First-principles data

IrNb3 (P4/mmm)
functional: r2SCAN meta-GGA
shear modulus μ: 68 GPa
elastic modulus (E): 184 GPa

GeSeTe (I212121)
functional: r2SCAN+rVV10
shear modulus μ: 12 GPa
elastic modulus (E): 31 GPa

IrPt3Si2 (I-42d)
functional: r2SCAN meta-GGA
shear modulus μ: 95 GPa
elastic modulus (E): 253 GPa

Y4ZrNi25 (Cmmm)
functional: r2SCAN meta-GGA
shear modulus μ: 81 GPa
elastic modulus (E): 210 GPa

AlMn (P-1)
functional: r2SCAN meta-GGA
shear modulus μ: 77 GPa
elastic modulus (E): 182 GPa

Ni8OSe15 (P1)
functional: r2SCAN meta-GGA
shear modulus μ: 40 GPa
elastic modulus (E): 101 GPa

N5ScZr4 (I4/m)
functional: r2SCAN meta-GGA
shear modulus μ: 167 GPa
elastic modulus (E): 411 GPa

B5BeTa3 (R32)
functional: r2SCAN meta-GGA
shear modulus μ: 241 GPa
elastic modulus (E): 569 GPa

AlBeGaGeN4 (Pc)
functional: r2SCAN meta-GGA
shear modulus μ: 135 GPa
elastic modulus (E): 331 GPa

Hf3KN4 (P63mc), treated as non-magnetic
functional: r2SCAN meta-GGA
shear modulus μ: 84.2 GPa
elastic modulus (E): 215 GPa

CoPt2 (I4/mmm)
functional: r2SCAN meta-GGA
shear modulus μ: 99 GPa
elastic modulus (E): 261 GPa

B2HSeV5 (I4/mcm)
functional: r2SCAN meta-GGA
shear modulus μ: 156 GPa
elastic modulus (E): 382 GPa

NiScSi (Pnma)
functional: r2SCAN meta-GGA
shear modulus μ: 79 GPa
elastic modulus (E): 200 GPa

TlCuO2 (Cmcm)
functional: r2SCAN+rVV10
shear modulus μ: 13 GPa
elastic modulus (E): 35 GPa

AuCu3-type In3Y (Pm-3m)
functional: r2SCAN meta-GGA
shear modulus μ: 28 GPa
elastic modulus (E): 72 GPa

Ag4O13Ru4 (F-43m)
functional: r2SCAN meta-GGA
shear modulus μ: 71 GPa
elastic modulus (E): 183 GPa